Relaxed structures from a DFT study of Mg at the (11-22)[1-100] symmetric tilt grain boundary in hcp Ru

They can include metastable forms and reference structures, such as a clean host or a free molecule. Learned potentials proposed many of the starting structures, and made any amorphous part.

A periodic cell (MgRu175), relaxed in r2SCAN with the first 24 atoms held:
176
Lattice="9.3673 5.0477 0 0 10.0955 0 0 0 25.3809" pbc="T T T"
Ru 0.763 2.331 0
Ru 1.579 4.855 0
Ru 6.263 4.855 0
Ru 0.763 7.378 0
Ru 5.446 7.378 0
Ru 1.579 9.902 0
Ru 6.263 9.902 0
Ru 5.446 12.426 0
Ru 3.11 3.063 1.249
Ru 3.916 5.587 1.249
Ru 8.599 5.587 1.249
Ru 3.11 8.111 1.249
Ru 7.793 8.111 1.249
Ru 3.916 10.635 1.249
Ru 8.599 10.635 1.249
Ru 7.793 13.159 1.249
Ru 3.11 3.063 24.132
Ru 3.916 5.587 24.132
Ru 8.599 5.587 24.132
Ru 3.11 8.111 24.132
Ru 7.793 8.111 24.132
Ru 3.916 10.635 24.132
Ru 8.599 10.635 24.132
Ru 7.793 13.159 24.132
Ru 1.579 1.249 2.322
Ru 0.762 3.771 2.324
Ru 5.446 3.771 2.325
Ru 1.579 6.297 2.32
Ru 6.264 6.296 2.321
Ru 0.762 8.818 2.324
Ru 5.446 8.82 2.325
Ru 6.263 11.345 2.322
Ru 3.119 4.496 3.505
Ru 7.803 4.496 3.505
Ru 3.907 7.018 3.503
Ru 8.591 7.019 3.503
Ru 3.119 9.544 3.505
Ru 7.802 9.543 3.505
Ru 3.907 12.067 3.503
Ru 8.59 12.066 3.503
Ru 1.562 2.691 4.621
Ru 0.783 5.216 4.622
Ru 5.466 5.218 4.623
Ru 1.562 7.742 4.622
Ru 6.245 7.741 4.623
Ru 0.782 10.265 4.623
Ru 5.466 10.263 4.625
Ru 6.245 12.787 4.622
Ru 3.906 3.426 5.783
Ru 3.122 5.956 5.78
Ru 7.805 5.955 5.782
Ru 3.907 8.478 5.778
Ru 8.589 8.477 5.781
Ru 3.124 11.002 5.781
Ru 7.806 11.002 5.782
Ru 8.59 13.523 5.782
Ru 0.78 1.616 6.907
Ru 1.564 4.143 6.904
Ru 6.245 4.14 6.91
Ru 0.78 6.667 6.904
Ru 5.464 6.66 6.909
Ru 1.564 9.189 6.902
Ru 6.247 9.187 6.903
Ru 5.465 11.716 6.905
Ru 3.126 2.357 8.062
Ru 3.908 4.877 8.057
Ru 8.586 4.875 8.061
Ru 3.124 7.399 8.063
Ru 7.81 7.404 8.065
Ru 3.903 9.927 8.075
Ru 8.592 9.922 8.063
Ru 7.808 12.451 8.063
Ru 0.779 3.078 9.186
Ru 5.463 3.074 9.201
Ru 1.563 5.599 9.18
Ru 6.254 5.6 9.179
Ru 0.782 8.114 9.18
Ru 5.461 8.12 9.186
Ru 1.57 10.648 9.182
Ru 6.248 10.648 9.18
Ru 3.1 3.817 10.346
Ru 3.922 11.345 10.331
Ru 3.924 6.301 10.375
Ru 8.617 6.327 10.364
Ru 3.111 8.833 10.361
Ru 7.794 8.849 10.366
Ru 8.607 11.372 10.373
Ru 7.795 13.901 10.362
Ru 1.531 1.964 11.45
Ru 0.783 4.506 11.442
Ru 5.475 4.529 11.431
Ru 1.575 7.035 11.436
Ru 6.264 7.039 11.435
Ru 0.766 9.546 11.437
Ru 5.45 9.556 11.446
Ru 6.303 12.068 11.427
Mg 3.946 2.636 12.691
Ru 7.805 5.241 12.691
Ru 3.114 5.274 12.691
Ru 3.925 7.754 12.693
Ru 8.6 7.77 12.692
Ru 3.079 10.211 12.692
Ru 7.8 10.283 12.692
Ru 8.618 12.807 12.692
Ru 1.534 1.965 13.932
Ru 0.782 4.506 13.94
Ru 1.577 7.037 13.945
Ru 6.267 7.041 13.947
Ru 0.766 9.546 13.944
Ru 5.45 9.556 13.936
Ru 5.476 4.529 13.95
Ru 6.304 12.069 13.956
Ru 3.1 3.817 15.037
Ru 3.924 6.3 15.006
Ru 8.618 6.326 15.018
Ru 3.111 8.832 15.022
Ru 7.794 8.849 15.018
Ru 8.607 11.371 15.009
Ru 7.795 13.899 15.022
Ru 3.922 11.343 15.051
Ru 0.779 3.078 16.197
Ru 5.462 3.075 16.181
Ru 1.564 5.599 16.202
Ru 6.254 5.601 16.201
Ru 0.781 8.114 16.202
Ru 5.46 8.12 16.196
Ru 1.57 10.648 16.2
Ru 6.248 10.648 16.202
Ru 3.125 2.358 17.319
Ru 3.909 4.878 17.325
Ru 8.588 4.876 17.32
Ru 3.125 7.399 17.318
Ru 7.81 7.404 17.316
Ru 3.904 9.928 17.305
Ru 8.593 9.924 17.319
Ru 7.808 12.451 17.317
Ru 0.78 1.617 18.476
Ru 1.565 4.144 18.479
Ru 6.246 4.141 18.471
Ru 0.78 6.668 18.479
Ru 5.464 6.661 18.473
Ru 1.563 9.191 18.48
Ru 6.247 9.188 18.478
Ru 5.465 11.717 18.478
Ru 3.906 3.427 19.597
Ru 3.123 5.955 19.602
Ru 7.806 5.953 19.599
Ru 3.907 8.479 19.603
Ru 8.59 8.477 19.599
Ru 3.124 11.002 19.6
Ru 7.806 11 19.599
Ru 8.591 13.523 19.599
Ru 1.563 2.691 20.762
Ru 0.782 5.216 20.761
Ru 5.466 5.216 20.759
Ru 1.563 7.742 20.76
Ru 6.246 7.74 20.759
Ru 0.781 10.264 20.76
Ru 5.466 10.262 20.756
Ru 6.247 12.787 20.761
Ru 3.119 4.497 21.876
Ru 7.803 4.497 21.876
Ru 3.909 7.019 21.878
Ru 8.592 7.02 21.877
Ru 3.12 9.544 21.875
Ru 7.803 9.545 21.876
Ru 3.909 12.067 21.877
Ru 8.592 12.067 21.877
Ru 1.58 1.25 23.058
Ru 0.763 3.773 23.057
Ru 5.446 3.771 23.056
Ru 1.581 6.298 23.06
Ru 6.263 6.298 23.059
Ru 0.762 8.82 23.057
Ru 5.446 8.821 23.057
Ru 6.263 11.347 23.058

A periodic cell (MgRu175), relaxed in r2SCAN with the first 24 atoms held:
176
Lattice="9.3673 5.0477 0 0 10.0955 0 0 0 25.3809" pbc="T T T"
Ru 0.763 2.331 0
Ru 1.579 4.855 0
Ru 6.263 4.855 0
Ru 0.763 7.378 0
Ru 5.446 7.378 0
Ru 1.579 9.902 0
Ru 6.263 9.902 0
Ru 5.446 12.426 0
Ru 3.11 3.063 1.249
Ru 3.916 5.587 1.249
Ru 8.599 5.587 1.249
Ru 3.11 8.111 1.249
Ru 7.793 8.111 1.249
Ru 3.916 10.635 1.249
Ru 8.599 10.635 1.249
Ru 7.793 13.159 1.249
Ru 3.11 3.063 24.132
Ru 3.916 5.587 24.132
Ru 8.599 5.587 24.132
Ru 3.11 8.111 24.132
Ru 7.793 8.111 24.132
Ru 3.916 10.635 24.132
Ru 8.599 10.635 24.132
Ru 7.793 13.159 24.132
Ru 1.579 1.25 2.321
Ru 0.762 3.774 2.323
Ru 5.447 3.773 2.324
Ru 1.581 6.296 2.32
Ru 6.263 6.298 2.322
Ru 0.762 8.82 2.323
Ru 5.446 8.821 2.324
Ru 6.262 11.344 2.321
Ru 3.118 4.498 3.505
Ru 7.801 4.497 3.504
Ru 3.905 7.022 3.505
Ru 8.591 7.02 3.502
Ru 3.118 9.544 3.506
Ru 7.802 9.544 3.506
Ru 3.907 12.068 3.503
Ru 8.589 12.071 3.504
Ru 1.562 2.689 4.621
Ru 0.782 5.221 4.618
Ru 5.464 5.219 4.621
Ru 1.562 7.745 4.618
Ru 6.242 7.741 4.622
Ru 0.783 10.267 4.621
Ru 5.466 10.266 4.622
Ru 6.246 12.788 4.623
Ru 3.904 3.43 5.786
Ru 3.121 5.951 5.789
Ru 7.805 5.955 5.783
Ru 3.905 8.479 5.775
Ru 8.589 8.48 5.782
Ru 3.121 11.008 5.78
Ru 7.802 11.006 5.781
Ru 8.589 13.529 5.775
Ru 0.777 1.625 6.896
Ru 1.562 4.146 6.893
Ru 6.245 4.139 6.902
Ru 0.779 6.668 6.905
Ru 5.466 6.668 6.905
Ru 1.559 9.189 6.919
Ru 6.248 9.191 6.902
Ru 5.463 11.716 6.906
Ru 3.12 2.354 8.076
Ru 3.907 4.884 8.054
Ru 8.588 4.882 8.067
Ru 3.129 7.409 8.064
Ru 7.806 7.408 8.059
Ru 3.902 9.931 8.066
Ru 8.579 9.933 8.055
Ru 7.807 12.445 8.066
Ru 1.573 10.631 9.146
Ru 0.772 3.108 9.162
Ru 5.46 3.082 9.187
Ru 1.57 5.593 9.186
Ru 6.265 5.6 9.189
Ru 0.777 8.119 9.182
Ru 5.464 8.126 9.184
Ru 6.242 10.647 9.199
Ru 3.127 3.848 10.336
Ru 8.557 6.297 10.339
Ru 3.945 11.363 10.336
Ru 3.925 6.331 10.364
Ru 3.104 8.846 10.374
Ru 7.803 8.836 10.37
Ru 8.602 11.371 10.361
Ru 7.788 13.884 10.367
Ru 0.739 4.557 11.42
Ru 1.582 7.034 11.438
Ru 6.265 7.037 11.447
Ru 5.449 9.549 11.447
Ru 6.251 12.077 11.445
Mg 1.557 1.992 11.45
Ru 5.454 4.513 11.451
Ru 0.786 9.513 11.462
Ru 3.948 2.703 12.722
Ru 3.103 5.226 12.675
Ru 7.793 5.235 12.685
Ru 3.926 7.745 12.702
Ru 8.598 7.757 12.718
Ru 3.131 10.264 12.713
Ru 7.783 10.282 12.695
Ru 8.596 12.802 12.703
Ru 0.774 4.497 13.931
Ru 5.467 4.507 13.942
Ru 1.579 7.024 13.944
Ru 6.269 7.029 13.943
Ru 0.778 9.542 13.932
Ru 5.45 9.547 13.944
Ru 6.267 12.077 13.949
Ru 1.576 1.984 14.005
Ru 3.116 3.797 15.021
Ru 3.926 6.315 15.016
Ru 8.611 6.315 15.015
Ru 3.111 8.83 15.025
Ru 7.79 8.85 15.029
Ru 3.924 11.367 15.017
Ru 8.611 11.361 15.015
Ru 7.794 13.887 15.025
Ru 0.778 3.079 16.21
Ru 5.463 3.072 16.2
Ru 1.57 5.594 16.199
Ru 6.251 5.594 16.203
Ru 0.781 8.119 16.198
Ru 5.462 8.117 16.2
Ru 1.567 10.646 16.195
Ru 6.252 10.641 16.202
Ru 3.126 2.353 17.318
Ru 3.907 4.874 17.317
Ru 8.591 4.875 17.32
Ru 3.126 7.399 17.316
Ru 7.808 7.397 17.319
Ru 3.908 9.923 17.322
Ru 8.592 9.913 17.312
Ru 7.81 12.45 17.317
Ru 0.783 1.613 18.477
Ru 1.566 4.139 18.483
Ru 6.249 4.138 18.48
Ru 0.782 6.662 18.477
Ru 5.465 6.661 18.478
Ru 1.566 9.187 18.481
Ru 6.248 9.186 18.479
Ru 5.467 11.709 18.478
Ru 3.909 3.427 19.6
Ru 3.124 5.952 19.601
Ru 7.808 5.95 19.6
Ru 3.908 8.474 19.599
Ru 8.591 8.474 19.601
Ru 3.124 10.999 19.6
Ru 7.808 10.998 19.598
Ru 8.591 13.521 19.598
Ru 1.564 2.69 20.762
Ru 0.782 5.214 20.759
Ru 5.466 5.214 20.76
Ru 1.564 7.737 20.763
Ru 6.247 7.737 20.762
Ru 0.782 10.26 20.759
Ru 5.466 10.262 20.76
Ru 6.248 12.785 20.762
Ru 3.121 4.495 21.877
Ru 7.804 4.495 21.876
Ru 3.909 7.018 21.879
Ru 8.593 7.018 21.877
Ru 3.121 9.543 21.877
Ru 7.804 9.544 21.877
Ru 3.909 12.066 21.877
Ru 8.593 12.066 21.878
Ru 1.58 1.249 23.059
Ru 0.763 3.771 23.058
Ru 5.446 3.772 23.057
Ru 1.581 6.297 23.058
Ru 6.265 6.297 23.058
Ru 0.763 8.819 23.058
Ru 5.446 8.819 23.057
Ru 6.264 11.345 23.059

A periodic cell (MgRu175), relaxed in r2SCAN with the first 24 atoms held:
176
Lattice="9.3673 5.0477 0 0 10.0955 0 0 0 25.3809" pbc="T T T"
Ru 0.763 2.331 0
Ru 1.579 4.855 0
Ru 6.263 4.855 0
Ru 0.763 7.378 0
Ru 5.446 7.378 0
Ru 1.579 9.902 0
Ru 6.263 9.902 0
Ru 5.446 12.426 0
Ru 3.11 3.063 1.249
Ru 3.916 5.587 1.249
Ru 8.599 5.587 1.249
Ru 3.11 8.111 1.249
Ru 7.793 8.111 1.249
Ru 3.916 10.635 1.249
Ru 8.599 10.635 1.249
Ru 7.793 13.159 1.249
Ru 3.11 3.063 24.132
Ru 3.916 5.587 24.132
Ru 8.599 5.587 24.132
Ru 3.11 8.111 24.132
Ru 7.793 8.111 24.132
Ru 3.916 10.635 24.132
Ru 8.599 10.635 24.132
Ru 7.793 13.159 24.132
Ru 1.579 1.251 2.321
Ru 0.763 3.772 2.325
Ru 5.447 3.774 2.324
Ru 1.579 6.3 2.322
Ru 6.263 6.299 2.325
Ru 0.762 8.821 2.324
Ru 5.445 8.819 2.326
Ru 6.263 11.343 2.32
Ru 3.119 4.499 3.501
Ru 7.802 4.497 3.504
Ru 3.908 7.023 3.501
Ru 8.59 7.019 3.503
Ru 3.12 9.545 3.503
Ru 7.803 9.544 3.505
Ru 3.908 12.062 3.504
Ru 8.592 12.066 3.504
Ru 1.562 2.693 4.622
Ru 0.781 5.22 4.62
Ru 5.467 5.211 4.629
Ru 1.562 7.742 4.618
Ru 6.244 7.74 4.617
Ru 0.783 10.264 4.622
Ru 5.467 10.269 4.62
Ru 6.246 12.787 4.626
Ru 3.909 3.434 5.77
Ru 3.123 5.954 5.785
Ru 7.807 5.958 5.78
Ru 3.905 8.474 5.795
Ru 8.592 8.479 5.779
Ru 3.123 11.007 5.774
Ru 7.806 11.003 5.783
Ru 8.591 13.523 5.779
Ru 0.781 1.622 6.904
Ru 6.253 4.143 6.896
Ru 1.558 4.15 6.897
Ru 0.782 6.657 6.909
Ru 5.468 6.663 6.906
Ru 1.565 9.191 6.903
Ru 6.247 9.19 6.904
Ru 5.463 11.711 6.916
Ru 3.12 2.385 8.035
Ru 3.91 9.911 8.032
Ru 3.906 4.863 8.077
Ru 8.6 4.88 8.064
Ru 3.128 7.399 8.067
Ru 7.813 7.402 8.063
Ru 8.582 9.925 8.073
Ru 7.809 12.453 8.065
Ru 0.794 3.069 9.186
Ru 5.478 3.106 9.161
Ru 1.566 5.606 9.18
Ru 6.254 5.605 9.184
Ru 0.781 8.122 9.188
Ru 5.462 8.118 9.186
Ru 1.549 10.638 9.172
Ru 6.267 10.631 9.177
Ru 3.09 3.839 10.354
Ru 3.932 6.315 10.368
Ru 8.611 6.321 10.361
Ru 3.119 8.797 10.395
Ru 7.797 8.841 10.364
Mg 3.916 11.37 10.387
Ru 8.606 11.369 10.367
Ru 7.797 13.891 10.365
Ru 0.771 4.511 11.443
Ru 5.45 4.497 11.441
Ru 6.273 7.019 11.446
Ru 0.78 9.556 11.438
Ru 1.536 1.974 11.459
Ru 1.575 7.034 11.453
Ru 5.494 9.489 11.453
Ru 6.314 12.101 11.469
Ru 3.912 2.718 12.747
Ru 3.111 5.236 12.691
Ru 7.794 5.232 12.701
Ru 3.929 7.768 12.689
Ru 8.623 7.752 12.688
Ru 3.099 10.256 12.74
Ru 7.791 10.279 12.704
Ru 8.602 12.8 12.681
Ru 1.588 1.982 13.947
Ru 0.77 4.508 13.944
Ru 5.461 4.51 13.945
Ru 1.569 7.023 13.942
Ru 6.262 7.032 13.942
Ru 0.759 9.549 13.946
Ru 5.44 9.553 13.946
Ru 6.248 12.077 13.951
Ru 3.114 3.794 15.014
Ru 3.927 6.321 15.028
Ru 8.602 6.317 15.023
Ru 3.103 8.841 15.019
Ru 7.794 8.838 15.016
Ru 3.921 11.365 15.028
Ru 8.609 11.365 15.026
Ru 7.788 13.89 15.018
Ru 0.775 3.071 16.198
Ru 5.462 3.075 16.206
Ru 1.568 5.593 16.199
Ru 6.252 5.598 16.2
Ru 0.776 8.12 16.201
Ru 5.461 8.119 16.201
Ru 1.564 10.642 16.203
Ru 6.251 10.64 16.203
Ru 3.122 2.352 17.319
Ru 3.903 4.878 17.319
Ru 8.588 4.875 17.318
Ru 3.123 7.398 17.318
Ru 7.806 7.402 17.318
Ru 3.904 9.924 17.323
Ru 8.588 9.927 17.319
Ru 7.806 12.447 17.318
Ru 0.78 1.616 18.479
Ru 1.563 4.139 18.478
Ru 6.248 4.14 18.479
Ru 0.78 6.663 18.479
Ru 5.463 6.665 18.479
Ru 1.562 9.185 18.478
Ru 6.246 9.187 18.479
Ru 5.463 11.713 18.48
Ru 3.906 3.429 19.601
Ru 3.122 5.952 19.6
Ru 7.807 5.952 19.6
Ru 3.905 8.476 19.599
Ru 8.59 8.475 19.601
Ru 3.122 10.999 19.6
Ru 7.806 10.999 19.599
Ru 8.589 13.524 19.601
Ru 1.562 2.69 20.761
Ru 0.781 5.214 20.76
Ru 5.465 5.214 20.761
Ru 1.562 7.738 20.762
Ru 6.246 7.738 20.761
Ru 0.781 10.263 20.76
Ru 5.465 10.262 20.761
Ru 6.246 12.786 20.762
Ru 3.12 4.496 21.877
Ru 7.802 4.496 21.876
Ru 3.908 7.019 21.879
Ru 8.592 7.02 21.878
Ru 3.119 9.543 21.877
Ru 7.803 9.544 21.877
Ru 3.908 12.066 21.878
Ru 8.592 12.067 21.877
Ru 1.58 1.249 23.059
Ru 0.762 3.772 23.057
Ru 5.447 3.772 23.058
Ru 1.58 6.297 23.058
Ru 6.263 6.298 23.059
Ru 0.763 8.82 23.057
Ru 5.445 8.819 23.057
Ru 6.263 11.344 23.059

A periodic cell (MgRu175), relaxed in r2SCAN with the first 24 atoms held:
176
Lattice="9.3673 5.0477 0 0 10.0955 0 0 0 25.3809" pbc="T T T"
Ru 0.763 2.331 0
Ru 1.579 4.855 0
Ru 6.263 4.855 0
Ru 0.763 7.378 0
Ru 5.446 7.378 0
Ru 1.579 9.902 0
Ru 6.263 9.902 0
Ru 5.446 12.426 0
Ru 3.11 3.063 1.249
Ru 3.916 5.587 1.249
Ru 8.599 5.587 1.249
Ru 3.11 8.111 1.249
Ru 7.793 8.111 1.249
Ru 3.916 10.635 1.249
Ru 8.599 10.635 1.249
Ru 7.793 13.159 1.249
Ru 3.11 3.063 24.132
Ru 3.916 5.587 24.132
Ru 8.599 5.587 24.132
Ru 3.11 8.111 24.132
Ru 7.793 8.111 24.132
Ru 3.916 10.635 24.132
Ru 8.599 10.635 24.132
Ru 7.793 13.159 24.132
Ru 1.579 1.25 2.319
Ru 0.76 3.765 2.324
Ru 5.447 3.771 2.325
Ru 1.579 6.297 2.316
Ru 6.261 6.297 2.32
Ru 0.761 8.824 2.321
Ru 5.444 8.818 2.325
Ru 6.263 11.345 2.32
Ru 3.12 4.497 3.506
Ru 7.803 4.497 3.501
Ru 3.909 7.02 3.502
Ru 8.591 7.021 3.502
Ru 3.118 9.545 3.501
Ru 7.802 9.544 3.509
Ru 3.906 12.065 3.505
Ru 8.587 12.061 3.51
Ru 1.56 2.698 4.614
Ru 0.778 5.223 4.608
Ru 5.464 5.217 4.621
Ru 1.562 7.739 4.621
Ru 6.246 7.739 4.621
Ru 0.784 10.26 4.64
Ru 5.466 10.262 4.62
Ru 6.244 12.79 4.62
Ru 3.908 3.433 5.78
Ru 3.131 5.963 5.776
Ru 7.809 5.957 5.783
Ru 3.904 8.468 5.785
Ru 8.593 8.477 5.794
Ru 3.119 11.006 5.785
Ru 7.798 11.007 5.774
Ru 8.586 13.523 5.782
Ru 0.776 1.597 6.876
Ru 6.245 4.141 6.906
Ru 1.574 4.178 6.865
Ru 0.781 6.652 6.916
Ru 5.473 6.664 6.918
Ru 1.562 9.183 6.909
Ru 6.245 9.193 6.902
Ru 5.45 11.713 6.91
Ru 7.775 7.387 8.046
Ru 8.572 9.964 8.038
Ru 3.157 2.34 8.057
Ru 3.893 4.867 8.069
Ru 8.592 4.877 8.078
Ru 3.128 7.409 8.062
Ru 3.907 9.915 8.071
Ru 7.804 12.463 8.067
Mg 0.759 3.063 9.158
Ru 5.46 3.07 9.191
Ru 1.577 5.638 9.173
Ru 6.249 5.59 9.189
Ru 0.77 8.116 9.189
Ru 5.467 8.115 9.189
Ru 1.578 10.592 9.207
Ru 6.248 10.642 9.187
Ru 3.128 3.789 10.377
Ru 3.919 6.317 10.365
Ru 8.585 6.267 10.395
Ru 3.108 8.831 10.379
Ru 7.76 8.851 10.389
Ru 3.917 11.367 10.37
Ru 8.616 11.355 10.366
Ru 7.787 13.87 10.374
Ru 5.432 4.499 11.443
Ru 5.462 9.542 11.438
Ru 0.767 9.559 11.449
Ru 6.259 12.066 11.448
Ru 1.571 1.984 11.461
Ru 0.764 4.482 11.469
Ru 1.572 7.022 11.451
Ru 6.253 7.018 11.453
Ru 3.935 2.706 12.707
Ru 3.114 5.231 12.702
Ru 7.785 5.229 12.703
Ru 3.921 7.764 12.695
Ru 8.604 7.751 12.695
Ru 3.104 10.284 12.7
Ru 7.784 10.279 12.698
Ru 8.605 12.8 12.7
Ru 1.576 1.978 13.945
Ru 0.77 4.508 13.941
Ru 5.459 4.502 13.944
Ru 1.577 7.026 13.944
Ru 6.257 7.029 13.946
Ru 0.776 9.549 13.949
Ru 5.45 9.551 13.943
Ru 6.265 12.074 13.947
Ru 3.108 3.794 15.021
Ru 3.924 6.316 15.023
Ru 8.606 6.318 15.022
Ru 3.105 8.839 15.021
Ru 7.791 8.841 15.02
Ru 3.924 11.365 15.022
Ru 8.608 11.368 15.026
Ru 7.793 13.886 15.02
Ru 0.781 3.07 16.19
Ru 5.462 3.071 16.2
Ru 1.568 5.596 16.204
Ru 6.251 5.594 16.201
Ru 0.779 8.117 16.2
Ru 5.463 8.119 16.2
Ru 1.567 10.641 16.206
Ru 6.251 10.641 16.201
Ru 3.125 2.351 17.317
Ru 3.905 4.876 17.317
Ru 8.589 4.875 17.319
Ru 3.126 7.402 17.319
Ru 7.809 7.399 17.317
Ru 3.906 9.924 17.318
Ru 8.589 9.923 17.319
Ru 7.807 12.447 17.319
Ru 0.78 1.615 18.478
Ru 1.563 4.138 18.477
Ru 6.247 4.138 18.479
Ru 0.781 6.661 18.479
Ru 5.465 6.663 18.478
Ru 1.563 9.186 18.479
Ru 6.248 9.185 18.478
Ru 5.464 11.711 18.478
Ru 3.906 3.427 19.6
Ru 3.123 5.951 19.599
Ru 7.807 5.952 19.601
Ru 3.906 8.474 19.601
Ru 8.59 8.475 19.599
Ru 3.123 10.999 19.599
Ru 7.806 10.999 19.599
Ru 8.591 13.522 19.6
Ru 1.563 2.69 20.761
Ru 0.782 5.214 20.76
Ru 5.465 5.213 20.76
Ru 1.563 7.737 20.762
Ru 6.247 7.737 20.761
Ru 0.782 10.262 20.759
Ru 5.466 10.261 20.76
Ru 6.246 12.786 20.762
Ru 3.119 4.495 21.877
Ru 7.803 4.495 21.876
Ru 3.908 7.019 21.878
Ru 8.593 7.018 21.878
Ru 3.119 9.543 21.877
Ru 7.803 9.543 21.877
Ru 3.909 12.066 21.878
Ru 8.592 12.067 21.877
Ru 1.58 1.25 23.058
Ru 0.762 3.772 23.057
Ru 5.446 3.772 23.058
Ru 1.579 6.297 23.059
Ru 6.264 6.297 23.058
Ru 0.762 8.82 23.056
Ru 5.446 8.819 23.056
Ru 6.264 11.345 23.059

A slab (MgRu176), relaxed in r2SCAN with the first 24 atoms held:
177
Lattice="9.3673 5.0477 0 0 10.0955 0 0 0 36.82" pbc="T T F"
Ru 3.11 3.058 16.586
Ru 3.917 5.582 16.586
Ru 8.601 5.582 16.586
Ru 3.11 8.106 16.586
Ru 7.793 8.106 16.586
Ru 3.917 10.629 16.586
Ru 8.601 10.63 16.586
Ru 7.793 13.153 16.586
Ru 0.765 2.327 17.836
Ru 1.579 4.851 17.836
Ru 6.262 4.851 17.836
Ru 0.765 7.375 17.836
Ru 5.448 7.375 17.836
Ru 1.579 9.899 17.836
Ru 6.262 9.899 17.836
Ru 5.448 12.423 17.836
Ru 3.112 3.066 19.086
Ru 3.915 5.59 19.086
Ru 8.599 5.59 19.086
Ru 3.112 8.114 19.086
Ru 7.795 8.114 19.086
Ru 3.915 10.637 19.086
Ru 8.599 10.637 19.086
Ru 7.795 13.161 19.086
Mg 3.921 2.639 5.146
Ru 1.524 1.987 6.488
Ru 0.793 4.502 6.478
Ru 5.5 4.55 6.479
Ru 1.538 7.043 6.492
Ru 6.233 7.039 6.498
Ru 0.797 9.566 6.495
Ru 5.494 9.559 6.49
Ru 6.249 12.085 6.483
Ru 3.129 3.829 7.484
Ru 3.892 6.325 7.469
Ru 8.561 6.332 7.473
Ru 3.141 8.843 7.475
Ru 7.828 8.858 7.472
Ru 3.879 11.351 7.473
Ru 8.581 11.376 7.469
Ru 7.827 13.904 7.466
Ru 0.761 3.066 8.645
Ru 5.449 3.052 8.628
Ru 1.574 5.586 8.639
Ru 0.763 8.101 8.646
Ru 5.447 8.101 8.645
Ru 1.582 10.625 8.648
Ru 6.262 10.623 8.642
Ru 6.273 5.595 8.668
Ru 3.134 2.365 9.762
Ru 3.904 4.885 9.769
Ru 8.581 4.881 9.761
Ru 3.13 7.406 9.758
Ru 7.813 7.406 9.765
Ru 3.896 9.932 9.763
Ru 8.582 9.928 9.762
Ru 7.812 12.454 9.756
Ru 0.781 1.607 10.93
Ru 1.564 4.13 10.928
Ru 6.246 4.129 10.926
Ru 0.78 6.656 10.93
Ru 5.463 6.655 10.932
Ru 1.564 9.18 10.932
Ru 6.248 9.183 10.933
Ru 5.462 11.704 10.924
Ru 3.906 3.428 12.054
Ru 3.122 5.952 12.054
Ru 7.807 5.951 12.052
Ru 3.906 8.476 12.055
Ru 8.59 8.475 12.054
Ru 3.122 10.999 12.054
Ru 7.807 10.999 12.052
Ru 8.589 13.521 12.051
Ru 1.561 2.684 13.21
Ru 0.783 5.208 13.209
Ru 5.466 5.208 13.21
Ru 1.561 7.732 13.211
Ru 6.246 7.732 13.21
Ru 0.782 10.255 13.21
Ru 5.467 10.256 13.21
Ru 6.245 12.779 13.209
Ru 3.119 4.49 14.331
Ru 7.803 4.489 14.331
Ru 3.91 7.013 14.333
Ru 8.593 7.013 14.333
Ru 3.12 9.538 14.331
Ru 7.803 9.539 14.332
Ru 3.909 12.06 14.332
Ru 8.594 12.061 14.333
Ru 1.579 1.245 15.513
Ru 0.765 3.768 15.512
Ru 5.448 3.768 15.51
Ru 1.579 6.293 15.514
Ru 6.264 6.293 15.514
Ru 0.764 8.816 15.511
Ru 5.449 8.816 15.511
Ru 6.263 11.341 15.512
Ru 1.581 1.254 20.162
Ru 0.763 3.777 20.164
Ru 5.446 3.777 20.164
Ru 1.581 6.302 20.162
Ru 6.264 6.301 20.163
Ru 0.762 8.825 20.164
Ru 5.446 8.825 20.164
Ru 6.264 11.349 20.162
Ru 3.121 4.497 21.344
Ru 7.805 4.498 21.344
Ru 3.908 7.021 21.343
Ru 8.592 7.021 21.342
Ru 3.121 9.545 21.344
Ru 7.805 9.545 21.344
Ru 3.908 12.069 21.343
Ru 8.592 12.069 21.343
Ru 1.563 2.692 22.461
Ru 0.782 5.217 22.462
Ru 5.466 5.217 22.462
Ru 1.563 7.74 22.461
Ru 6.247 7.74 22.461
Ru 0.782 10.265 22.462
Ru 5.466 10.265 22.462
Ru 6.247 12.788 22.461
Ru 3.906 3.427 23.618
Ru 3.122 5.951 23.62
Ru 7.806 5.951 23.62
Ru 3.906 8.475 23.618
Ru 8.59 8.475 23.619
Ru 3.122 10.999 23.62
Ru 7.806 10.999 23.62
Ru 8.59 13.523 23.618
Ru 0.784 1.631 24.754
Ru 1.56 4.154 24.753
Ru 6.243 4.154 24.753
Ru 0.784 6.679 24.754
Ru 5.467 6.679 24.754
Ru 1.56 9.202 24.753
Ru 6.243 9.202 24.753
Ru 5.467 11.726 24.754
Ru 3.12 2.344 25.89
Ru 3.908 4.868 25.89
Ru 8.592 4.868 25.89
Ru 3.12 7.392 25.89
Ru 7.804 7.392 25.89
Ru 3.908 9.916 25.89
Ru 8.592 9.916 25.89
Ru 7.804 12.44 25.89
Ru 0.791 3.091 27.05
Ru 5.474 3.091 27.05
Ru 1.554 5.615 27.052
Ru 6.238 5.615 27.052
Ru 0.791 8.139 27.05
Ru 5.474 8.139 27.05
Ru 1.554 10.663 27.052
Ru 6.238 10.663 27.052
Ru 3.105 3.794 28.171
Ru 3.923 6.318 28.172
Ru 8.607 6.318 28.172
Ru 3.105 8.842 28.171
Ru 7.789 8.841 28.171
Ru 3.923 11.366 28.172
Ru 8.607 11.366 28.172
Ru 7.789 13.889 28.171
Ru 1.546 2.013 29.343
Ru 0.8 4.538 29.342
Ru 5.484 4.538 29.342
Ru 1.546 7.061 29.343
Ru 6.229 7.061 29.343
Ru 0.8 9.585 29.342
Ru 5.484 9.585 29.342
Ru 6.229 12.108 29.343
Ru 3.881 2.729 30.319
Ru 3.148 5.249 30.32
Ru 7.832 5.249 30.32
Ru 3.881 7.777 30.319
Ru 8.564 7.777 30.319
Ru 3.148 10.296 30.32
Ru 7.832 10.296 30.32
Ru 8.564 12.824 30.319
